| Crystal | Space group | Case | Theory | Remark | Result |
|---|---|---|---|---|---|
| VMo3S6Se2 | P-6m2 | Va_Se^0, periodic cell with 36 atoms | TM | doubtful: the moment doesn't fit the electron count, so bands are partly filled on this k-mesh | net magnetic moment of the simulation cell (spin only) 0.510 μ_B; maximum local spin moment 0.152 μ_B |
| CrW4Ta3 | P4/mmm | Mn_Cr, 1 out of 4 | DFT (PBEsol) | - | D(E) averaged from about 0.4 eV below to about 0.4 eV above EF 0.554 states/eV per atom |
| VSb3Se8 | R-3m | sheet, 1-layer | HSE06+D3(BJ) | doubtful | spin polarization near the Fermi level -98.66 % |
| Y3ScC2Se2 | P3m1 | (11-20) surface, 7.3 Å film | HISS | doubtful: it includes the strain energy of another functional's geometry | γ_surf 1.3 J/m2 |
| Sn5Si7 | Pmm2 | Va_Si^0 (site 3 of 7), periodic cell with 24 atoms | rSCAN | doubtful | net magnetic moment of the simulation cell (spin only) 0.211 μ_B; maximum local spin moment 0.045 μ_B |
| CoNi2Sn4 | C2/m | (110) surface, 7.6 Å film | hybrid DFT (HSE06) | - | D(E) averaged from about 0.2 eV below to about 0.2 eV above EF 0.494 states/eV per atom |
| CSiGe2 | Pmn2_1 | - | r²SCAN+rVV10 | doubtful: it includes the strain energy of another functional's geometry | heat of formation 0.3 eV per atom |
| CGeSi3 | Imm2 | - | DFT (PBEsol) | - | heat of formation 0.2 eV per atom |
| Pd3ScMg2 | P4/mmm | H_i^0, periodic cell with 24 atoms | DFT (LDA) | - | D(E) averaged from about 0.4 eV below to about 0.4 eV above EF 0.437 states/eV per atom |
| LaSr2NaS4 | P2/m | - | DFT (r2SCAN) | - | cell length a 7.230 Å; length of lattice vector b 4.249 Å; lattice parameter c 7.273 Å |
| Zn3Al2Zr3N8 | Cm | - | r²SCAN+rVV10 | - | computed largest energy gap near the Fermi level 2.037 eV; computed highest occupied to lowest unoccupied eigenvalue gap 2.037 eV |
| CdCaBaSb2 (100) surface | Cmc2_1 | 7.1 Å thick layer | WC | - | computed minimum direct band gap 0.322 eV |